Calculated properties

NbSe2H (space group R3m) was studied in r2SCAN+rVV10, where its hole mass (harmonic mean over directions) equals 1.076 m_e. Within rev-vdW-DF2, Hf3S4Se2 (space group P3m1) is found to have a hole mass (harmonic mean over directions) of 0.320 m_e. Within DFT-r2SCAN, Ba2YAuO6 (space group Fm-3m) (remark: doubtful) is found to have a hole mass (harmonic mean over directions) of 2.740 m_e. Within DFT-r2SCAN, HfPtS2Se2 (space group C2/m) is found to have a hole mass (harmonic mean over directions) of 0.434 m_e. Bi4S4I3Cl (space group P3m1) was studied in SOGGA (remark: doubtful), where its hole mass (harmonic mean over directions) equals 0.660 m_e. Ga2Al5N7 (space group R3m) was studied in DFT-PBEsol, where its hole mass (harmonic mean over directions) equals 0.682 m_e, its shear modulus (Hill average) equals 114.4 GPa, its Young's modulus (Hill average) equals 287.6 GPa, its elastic constant C11 equals 388.1 GPa and its elastic constant C12 equals 119.5 GPa. Within DFT-PBEsol, SrCaZnAs2 (space group Cmc21) is found to have a hole mass (harmonic mean over directions) of 0.229 m_e, a shear modulus (Hill average) of 31.44 GPa, a Young's modulus (Hill average) of 77.64 GPa, a Poisson's ratio (Hill average) of 0.235 and a longitudinal speed of sound in a polycrystal of 4.398 km/s. Ba4SnGeSeS7 (space group P1) was studied in optB88-vdW (remark: doubtful), where its hole mass (harmonic mean over directions) equals 0.549 m_e. Within WC, NaLuAs2O7 (space group C2) (remark: doubtful) is found to have a hole mass (harmonic mean over directions) of 3.760 m_e. Within DFT-r2SCAN, RbCdP (space group P63/mmc) is found to have a hole mass (harmonic mean over directions) of 0.130 m_e. Within r2SCAN+rVV10, BiAlSe3 (space group R3m) is found to have a hole mass (harmonic mean over directions) of 0.514 m_e. Pb2Zn2S3Te (space group P3m1) was studied in DFT-r2SCAN, where its hole mass (harmonic mean over directions) equals 0.362 m_e. B3N2P (space group Imm2) was studied in DFT-r2SCAN (remark: doubtful), where its hole mass (harmonic mean over directions) equals 0.354 m_e. Within DFT-PBEsol, CuAgAl2Se4 (space group I-4) is found to have a hole mass (harmonic mean over directions) of 0.358 m_e, a shear modulus (Hill average) of 23.19 GPa, a Young's modulus (Hill average) of 62.42 GPa, a highest zone-centre vibration of the computed cell of 361.2 cm⁻¹, an energy of mixing from AgAlSe2 and CuAlSe2 in the I-42d structure of 7.818 meV/atom and a Poisson's ratio (Hill average) of 0.346. Mg2Si3GeO10 (space group P-1) was studied in DFT-r2SCAN, where its hole mass (harmonic mean over directions) equals 2.995 m_e. Ba7CaO8 (space group P-6m2) was studied in DFT-PBEsol, where its hole mass (harmonic mean over directions) equals 0.918 m_e and its highest zone-centre vibration of the computed cell equals 444.2 cm⁻¹. Pb2CdS3 (space group P-3m1) was studied in DFT-PBEsol, where its hole mass (harmonic mean over directions) equals 0.436 m_e, its shear modulus (Hill average) equals 26.50 GPa, its Young's modulus (Hill average) equals 70.30 GPa, its elastic constant C11 equals 98.96 GPa and its elastic constant C12 equals 51.32 GPa. Al3As2Sb (space group Imm2) was studied in DFT-PBEsol (remark: doubtful), where its hole mass (harmonic mean over directions) equals 0.218 m_e. Within DFT-r2SCAN, YZn2SbO6 (space group R3) (remark: doubtful) is found to have a hole mass (harmonic mean over directions) of 4.217 m_e. Sr3STe2 (space group I4/mmm) was studied in WC, where its hole mass (harmonic mean over directions) equals 0.356 m_e. Within DFT-PBEsol, NaAuS2 (space group P4/mbm) is found to have a hole mass (harmonic mean over directions) of 0.914 m_e, an elastic constant C11 of 37.92 GPa, an elastic constant C12 of 25.89 GPa, an elastic constant C13 of 14.03 GPa and an elastic constant C33 of 121.9 GPa. ScAgO2 (space group P63/mmc) (-1% equibiaxial strain in (0001)) was studied in DFT-r2SCAN, where its hole mass (harmonic mean over directions) equals 1.413 m_e, its energy relative to the unstrained cell equals 2.603 meV/atom and its mean in-plane stress, positive in tension equals -2.588 GPa. Within MS-PBEl, ScNbSe4 (space group C2/m) is found to have a hole mass (harmonic mean over directions) of 0.766 m_e. Within TASK, CaMg2AsBi (space group P3m1) is found to have a hole mass (harmonic mean over directions) of 0.295 m_e. Within DFT-PBEsol, Cs4Rb2OTe2 (space group C2/m) (remark: doubtful) is found to have a hole mass (harmonic mean over directions) of 2.866 m_e. LuNbN2 (space group P63/mmc) was studied in DFT-r2SCAN, where its hole mass (harmonic mean over directions) equals 0.070 m_e. Within DFT-r2SCAN, BaZnOSe (space group P63mc) is found to have a hole mass (harmonic mean over directions) of 0.465 m_e. Within DFT-PBEsol, CuAlSi2O6 (space group R32) (remark: doubtful) is found to have a hole mass (harmonic mean over directions) of 2.933 m_e. Within DFT (LDA), Rb3GaP2O8 (space group C2/m) (remark: doubtful) is found to have a hole mass (harmonic mean over directions) of 2.165 m_e. Within DFT-PBEsol, Sc2TaNbO8 (space group C2) (remark: doubtful) is found to have a hole mass (harmonic mean over directions) of 2.199 m_e. Within optB88-vdW, Sn2AsPS6 (space group R3) is found to have a hole mass (harmonic mean over directions) of 0.861 m_e, a shear modulus (Hill average) of 6.30 GPa, a Young's modulus (Hill average) of 17.46 GPa, a highest zone-centre vibration of the computed cell of 518.0 cm⁻¹ and a Poisson's ratio (Hill average) of 0.386. Within DFT-PBEsol, Be3ZnCd2S4Se2 (space group P1) is found to have a hole mass (harmonic mean over directions) of 0.409 m_e, a shear modulus (Hill average) of 34.44 GPa, a Young's modulus (Hill average) of 89.70 GPa, a highest zone-centre vibration of the computed cell of 565.3 cm⁻¹, an energy of mixing from Be2CdS2Se and Zn2CdS2Se in the Cmc21 structure of 5.812 meV/atom and a Poisson's ratio (Hill average) of 0.302.